Simulation summary

r2SCAN+U gives BiMn₂O₆P (space group Pnma, no. 62) (300 K) a median lifetime (heat carriers along the worst direction) of 12 ps. DFT (r2SCAN) predicts that RbC4O2N2H3S (space group C2/m) (at 300 K) has a median lifetime (heat carriers along the worst direction) of 3.6 ps. DFT (r2SCAN) gives H₆K₂MgRu (space group P3̄m1, no. 164) (300 K) a median lifetime (heat carriers) of 6.0 ps. DFT (r2SCAN) predicts that BCaLaO₄ (space group Pnma, no. 62) (300 K) has a median lifetime (heat carriers along the worst direction) of 3.9 ps.